DFT results

| Compound | Space group | Case | Method | Result |
|---|---|---|---|---|
| B2 Fe1 Ni1 | Amm2 | - | PBEsol | lattice parameter a 2.992 angstrom; b-axis lattice constant 2.852 angstrom; unit cell dimension c 7.262 angstrom |
| ordered Ge1.5Si1.5N4 | R3 | oxygen dopant on a nitrogen site (O_{N}) (next to 3 Si), site fraction 1/16 | PBEsol | lattice parameter a 9.439 angstrom; unit cell dimension c 5.772 angstrom; average distance from the dopant site to its 3 nearest neighbors 1.879 angstrom; relative change in mean atomic volume 1.584 % |
| Ir2 Ni1 Ru1 Si8 | Cmmm | zinc dopant on an iridium site (Zn_{Ir}), site fraction 1/4 | r²SCAN | lattice parameter a 7.871 angstrom; b-axis lattice constant 11.43 angstrom; unit cell dimension c 3.921 angstrom; average distance from the dopant site to its 8 nearest neighbors 2.511 angstrom; relative change in mean atomic volume 0.756 % |
| Mg1 O4 Si1 Zn1 | Imma | - | PBE | lattice parameter a 5.759 angstrom; b-axis lattice constant 5.846 angstrom; unit cell dimension c 8.193 angstrom |
| ordered Ga0.8Al0.2Sb | Imm2 | germanium dopant on a gallium site (Ge_{Ga}) (site 1 of 2), x_Ge = 25% | r²SCAN | lattice parameter a 4.366 angstrom; b-axis lattice constant 21.95 angstrom; unit cell dimension c 6.196 angstrom; average distance from the dopant site to its 4 nearest neighbors 2.733 angstrom; relative change in mean atomic volume 2.240 % |
| boron thiophosphate | I222 | germanium dopant on a phosphorus site (Ge_{P}), doped with 16.7% germanium and biaxially strained by +2.4% in the (001) plane | rev-vdW-DF2 | lattice parameter a 5.394 angstrom; b-axis lattice constant 5.733 angstrom; unit cell dimension c 8.483 angstrom; average distance from the dopant site to its 4 nearest neighbors 2.228 angstrom; relative change in mean atomic volume 0.207 % |
| In2PAs | P-4m2 | Pb substituting for In (next to 4 P), 25% Pb | LDA | lattice parameter a 4.281 angstrom; unit cell dimension c 11.97 angstrom; average distance from the dopant site to its 4 nearest neighbors 2.668 angstrom; relative change in mean atomic volume 6.125 % |
| Se5S | C2 | Br substituting for Se (site 1 of 3), 1 in 30 | PBE+D3(BJ) | lattice parameter a 12.27 angstrom; b-axis lattice constant 4.168 angstrom; unit cell dimension c 7.010 angstrom; average distance from the dopant site to its 2 nearest neighbors 2.737 angstrom; relative change in mean atomic volume 1.241 % |
| molybdenum phosphide | P3m1 | - | LDA | lattice parameter a 3.191 angstrom; unit cell dimension c 3.157 angstrom |
| VNbO4 | I41md | W substituting for Nb, 16.7% W | r²SCAN | lattice parameter a 6.626 angstrom; unit cell dimension c 6.005 angstrom; average distance from the dopant site to its 6 nearest neighbors 1.939 angstrom; relative change in mean atomic volume -0.228 % |
| ordered SnS1.5Te0.5 | R-3m | - | PBEsol | lattice parameter a 7.723 angstrom; unit cell dimension c 17.76 angstrom |
| Ca1 Cl6 Mg2 | C2/m | - | r2SCAN+D3(BJ) | lattice parameter a 19.18 angstrom; b-axis lattice constant 3.753 angstrom; unit cell dimension c 6.174 angstrom; mass per unit volume 2.347 g/cm^3; mean distance to the closest neighbouring atom 2.514 angstrom; conventional unit cell angle β 106.4 ° |
| Ba3Hf2SnO9 | P4/mmm | Y substituting for Ba (site 2 of 2), 1 in 6 | PBEsol | lattice parameter a 4.137 angstrom; unit cell dimension c 12.51 angstrom; average distance from the dopant site to its 12 nearest neighbors 2.821 angstrom; relative change in mean atomic volume 0.687 % |
| HgReO3 | Pm-3m | - | PBE | lattice parameter a 3.947 angstrom; mass per unit volume 11.74 g/cm^3; mean distance to the closest neighbouring atom 2.137 angstrom; average distance from Re to its 6 nearest neighbors 1.973 angstrom |
| Ce2 Fe1 Ir1 Si2 | P-4m2 | - | PBEsol | lattice parameter a 4.024 angstrom; unit cell dimension c 6.833 angstrom; mass per unit volume 8.770 g/cm^3; mean distance to the closest neighbouring atom 2.590 angstrom; average distance from Ir to its 4 nearest neighbors 2.386 angstrom |
| C1 Ga2 Mn6 N1 | P4/mmm | - | PBE | lattice parameter a 3.791 angstrom; unit cell dimension c 7.582 angstrom |